formula; case; theory; remark; result
MgZnO2 (Pmc21) with Mo replacing 12.5% of the Zn atoms, i.e. 2.6×10²¹ Mo atoms per cm³; ordered alloy, charge-neutral dopants repeated periodically, cell at the pristine-host r2SCAN lattice, dopant site symmetry m (Cs), spin-orbit omitted; HSE06 on r2SCAN geometries; "not checked against measurements; the host is distorted throughout the cell; another form is close in energy, and other methods may prefer it; the conduction band edge is ill-defined"; "doping-induced shift of the lowest level of the split conduction band edge (minority spin) -2.077 eV; spectral weight w of the lowest-lying sublevel of the minority-spin conduction-band edge 30 %; ΔE_CBM (doped − undoped, 2nd-lowest sublevel, minority spin) 1.197 eV; minority-spin spectral weight of the second-lowest level of the split conduction band edge 44 %; doping-induced shift of the third-lowest level into which the conduction band edge splits, minority spin 1.967 eV; spectral weight of the third-lowest level into which the conduction band edge splits, minority spin 10 %"
GaAlAs2 (P-4m2) with Si on 12.5% of the Ga sites (1.4×10²¹ cm⁻³); ordered alloy, periodic array of neutral dopants, at the undoped r2SCAN lattice, no spin-orbit coupling; HSE06 on r2SCAN geometries; not checked against measurements; "dopant-induced shift of the lowest CBM sublevel -0.334 eV; unfolded spectral weight of the lowest component of the split conduction band minimum 46 %; energy shift on doping of the second-lowest component of the split conduction band minimum -0.098 eV; unfolding weight of the second CBM sublevel in order of increasing energy 49 %"